| Formula | Case | Functional | Remark | Result |
|---|---|---|---|---|
| Sc_Ni in NiSi(111) (Ni/Si-terminated, site depth 4.0 Å) | b < a < c setting | rev-vdW-DF2 | metastable, as a structure with a displaced host atom lies lower | height of Sc above the clean surface's top atoms -3.71 Å; displacement of Sc from the lattice site 0.41 Å; distance from Sc to the nearest Si 2.52 Å; distance from Sc to the nearest Ni 2.62 Å; Bader charge of Sc 1.26 e; largest displacement of a host atom 0.46 Å |
| substitutional Sc at a site 2.3 Å below the Pt(111) surface | - | rev-vdW-DF2 | - | height of Sc above the clean surface's top atoms -2.18 Å; displacement of Sc from the lattice site 0.13 Å; distance from Sc to the nearest Pt 2.74 Å; Bader charge of Sc 1.59 e; largest displacement of a host atom 0.06 Å |